Task: estimate the RPBE result for CuAl2 (I4/mcm) (remark: not checked against measurements).
Answer: E$_f$(Schottky) per formula unit, defects at infinite separation 3.06 eV, antisite defect pair formation energy in the dilute limit, without binding energy 1.15 eV, E$_f$(V_Cu + Cu_i) at infinite separation 1.79 eV and E$_f$(V_Al + Al_i) at infinite separation 2.96 eV

Q: What does DFT (PBEsol) give for Mo$_3$Al (Pm-3n) (remark: not checked against measurements)?
A: The E$_f$(Schottky) per formula unit, defects at infinite separation is 12.92 eV, the antisite defect pair formation energy in the dilute limit, without binding energy is 2.70 eV, the E$_f$(V_Mo + Mo_i) at infinite separation is 10.87 eV and the E$_f$(V_Al + Al_i) at infinite separation is 10.23 eV.

Task: estimate the DFT (r2SCAN) result for Ru$_2$Si (Pnma) (remark: not checked against measurements).
Answer: E$_f$(Schottky) per formula unit, defects at infinite separation 5.77 eV, antisite defect pair formation energy in the dilute limit, without binding energy 2.12 eV, E$_f$(V_Ru + Ru_i) at infinite separation 5.75 eV and E$_f$(V_Si + Si_i) at infinite separation 5.77 eV

Q: What does RPBE give for Al$_2$La (Fd-3m) (remark: not checked against measurements)?
A: The E$_f$(Schottky) per formula unit, defects at infinite separation is 3.82 eV, the antisite defect pair formation energy in the dilute limit, without binding energy is 3.30 eV, the E$_f$(V_Al + Al_i) at infinite separation is 4.12 eV and the E$_f$(V_La + La_i) at infinite separation is 6.79 eV.

Q: What does RPBE give for dizirconium silicide (I4/mcm) (remark: not checked against measurements)?
A: The E$_f$(Schottky) per formula unit, defects at infinite separation is 9.35 eV, the antisite defect pair formation energy in the dilute limit, without binding energy is 5.49 eV, the E$_f$(V_Zr + Zr_i) at infinite separation is 9.56 eV and the E$_f$(V_Si + Si_i) at infinite separation is 6.03 eV.

Q: What does RPBE give for platinum dialuminide (Fm-3m) (remark: not checked against measurements)?
A: The E$_f$(Schottky) per formula unit, defects at infinite separation is 5.19 eV, the antisite defect pair formation energy in the dilute limit, without binding energy is 3.60 eV, the E$_f$(V_Pt + Pt_i) at infinite separation is 2.18 eV and the E$_f$(V_Al + Al_i) at infinite separation is 2.36 eV.

Q: What does RPBE give for hafnium monosilicide (Pnma) (remark: not checked against measurements)?
A: The E$_f$(Schottky) per formula unit, defects at infinite separation is 4.00 eV, the antisite defect pair formation energy in the dilute limit, without binding energy is 7.76 eV, the E$_f$(V_Hf + Hf_i) at infinite separation is 10.93 eV and the E$_f$(V_Si + Si_i) at infinite separation is 6.44 eV.

Task: estimate the RPBE result for Al$_2$Lu (Fd-3m) (remark: not checked against measurements).
Answer: E$_f$(Schottky) per formula unit, defects at infinite separation 4.63 eV, antisite defect pair formation energy in the dilute limit, without binding energy 2.91 eV, E$_f$(V_Al + Al_i) at infinite separation 5.21 eV and E$_f$(V_Lu + Lu_i) at infinite separation 7.75 eV

Q: What does DFT (r2SCAN) give for Ni2Si (Pnma) (remark: not checked against measurements)?
A: The E$_f$(Schottky) per formula unit, defects at infinite separation is 2.71 eV, the antisite defect pair formation energy in the dilute limit, without binding energy is 3.34 eV, the E$_f$(V_Ni + Ni_i) at infinite separation is 4.20 eV and the E$_f$(V_Si + Si_i) at infinite separation is 5.79 eV.

Task: estimate the RPBE result for hafnium disilicide (Cmcm) (remark: not checked against measurements).
Answer: E$_f$(Schottky) per formula unit, defects at infinite separation 1.70 eV, antisite defect pair formation energy in the dilute limit, without binding energy 4.53 eV, E$_f$(V_Hf + Hf_i) at infinite separation 6.32 eV and E$_f$(V_Si + Si_i) at infinite separation 3.87 eV